Calculated properties

With DFT-r2SCAN, we obtain for a freestanding 1.13 nm (110) film of molybdenum silicide (MoSi2) (I4/mmm) (5 atomic layers thick, top surface covered by an ordered oxygen overlayer at 5.6 atoms nm⁻²) an adsorption height of O relative to the highest film atom of 1.18 Å, a minimum distance between adsorbed O and its nearest Si neighbor of 1.81 Å and a minimum distance between adsorbed O and its nearest Mo neighbor of 2.23 Å.